DFT results

- (0001)-oriented AlN with NH2 (θ = 0.75) and NH3 (θ = 0.25) preadsorbed on separate top Al atoms, plus HCl adsorbed at an areal density of 2.0 × 10¹⁴ cm⁻², periodic surface cell, 1.00 nm² in area: r2SCAN+rVV10 (remark: a rebuilt layer, which a real surface needn't reach; from a provisional projection; the polar slab has an unscreened field) mean H-N ICOHP (added H bonded to 1 N) -9.11 eV, mean H-N bond order ICOBI (added H bonded to 1 N) 0.82